DFT results

* OsAl (Pm-3m), vacancy-mediated migration of yttrium, replacing aluminum, with an aluminum-site vacancy as its partner: PBEsol on r2SCAN geometries (remark: not checked against measurements; an upper bound; activation energies built on it missed their lab check) 3D migration barrier 4.33 eV, highest saddle-point energy for solute jumps, relative to the most stable solute–vacancy pair 3.26 eV
* RuTi (Pm-3m), vacancy-mediated migration of nickel, replacing ruthenium, with a ruthenium-site vacancy as its partner: RPBE on r2SCAN geometries (remark: not checked against measurements; an upper bound; activation energies built on it missed their lab check) 3D migration barrier 3.74 eV, highest saddle-point energy for solute jumps, relative to the most stable solute–vacancy pair 3.14 eV
* HfC (Fm-3m), vacancy-mediated migration of silicon, replacing hafnium, with a hafnium-site vacancy as its partner: PBEsol on r2SCAN geometries (remark: not checked against measurements; a lower path may be missing; activation energies built on it missed their lab check) 3D migration barrier 4.19 eV, highest saddle-point energy for solute jumps, relative to the most stable solute–vacancy pair 1.89 eV
* zinc blende ZnSe (F-43m), diffusion of interstitial sodium, path: the lowest for long-range travel, charge +1: r2SCAN meta-GGA (remark: not checked against measurements) activation energy for migration 0.93 eV, volume of migration, defined as +∂Em/∂p 6.4 Å³, ∂Em/∂ε_biax in the (001) plane, tensile strain positive -21 meV/%, smallest signed change in migration barrier per unit tensile strain over all orientations, uniaxial stress along [110] -34 meV/%, maximum strain derivative of the migration barrier over orientations, uniaxial stress along [110] (tensile strain positive) 12 meV/%
* NiSi (Pnma), diffusion of interstitial osmium, lattice constants ordered as b < a < c: RPBE on r2SCAN geometries (remark: not checked against measurements) energy barrier for migration parallel to [010] 2.97 eV, upper bound on Em for in-plane migration in (001) 3.43 eV, upper limit on the migration energy for diffusion in all three dimensions 3.43 eV, highest saddle-point energy along the Os diffusion path relative to bulk Os 3.97 eV, relative energy of the true interstitial configuration, referenced to the most stable configuration with the atom on a host site 2.13 eV, diffusion barrier between interstitial sites, excluding paths that rest on a host atom's site 1.79 eV
* diffusion of the interstitial N along the coincidence interface of tetragonal MoSi2(110) with Si-terminated 3C-SiC(111), domain-matched at 4:9 surface unit cells, 0.1° twist, SiC carrying strains of -2% and -2.3%: r2SCAN meta-GGA (remark: this method missed its lab check; an idealized interface) barrier height for diffusive migration along [-111] 2.39 eV, in-plane migration barrier perpendicular to [-111] 3.01 eV, migration barrier along the easiest direction, referenced to bulk 1.43 eV, migration barrier in the easiest direction minus the bulk's, plus the segregation energy -3.53 eV
* NbC (Fm-3m), vacancy-mediated migration of platinum, replacing niobium, with a niobium-site vacancy as its partner: RPBE on r2SCAN geometries (remark: not checked against measurements; the ideal crystal is unstable in this method; activation energies built on it missed their lab check) 3D migration barrier 3.52 eV, highest saddle-point energy for solute jumps, relative to the most stable solute–vacancy pair 3.52 eV
* W2C (P-31m), Sb migration by the interstitial mechanism: PBEsol on r2SCAN geometries (remark: not checked against measurements; a lower, disordered structure isn't counted) Em in the (001) plane 0.95 eV, upper limit on the migration energy for diffusion in all three dimensions 3.15 eV, highest saddle-point energy along the Sb diffusion path relative to bulk Sb 9.17 eV
* Ag (Fm-3m), Al migration by the vacancy mechanism, on Ag's site, paired with a vacancy of Ag: RPBE on r2SCAN geometries (remark: not checked against measurements) 3D migration barrier 0.47 eV, highest saddle-point energy for solute jumps, relative to the most stable solute–vacancy pair 0.47 eV, Eb(solute–vacancy), with Eb > 0 for attraction 0.06 eV
* Ir (Fm-3m), vacancy-mediated migration of osmium, replacing iridium, with an iridium-site vacancy as its partner: optB86b-vdW on r2SCAN geometries (remark: not checked against measurements) 3D migration barrier 3.12 eV, highest saddle-point energy for solute jumps, relative to the most stable solute–vacancy pair 3.12 eV, Eb(solute–vacancy), with Eb > 0 for attraction -0.01 eV
* TiSi (Pnma), vacancy-mediated migration of iridium, on the Ti site, paired with a V_Ti, axes b < c < a: optB86b-vdW on r2SCAN geometries (remark: not checked against measurements; activation energies built on it missed their lab check) energy barrier for migration parallel to [010] 3.21 eV, upper limit on the migration energy for diffusion in all three dimensions 3.67 eV
* diffusion of the pair of substitutional S and a vacancy on Si sites along the coincidence interface of Si-terminated NiSi2(111) with O-terminated α-quartz SiO2(0001), domain-matched at 7:4 surface unit cells, 19.1° twist, SiO2 carrying strains of 2.4% and 2.4%: r2SCAN meta-GGA (remark: this method missed its lab check; an idealized interface; metastable, as the host can rebuild around the defect; a lower path may exist) barrier height for diffusive migration along [-101] 3.09 eV, barrier height for diffusive migration along [1-21] 3.09 eV, migration barrier along the easiest direction, referenced to bulk 1.53 eV, migration barrier in the easiest direction minus the bulk's, plus the segregation energy 0.29 eV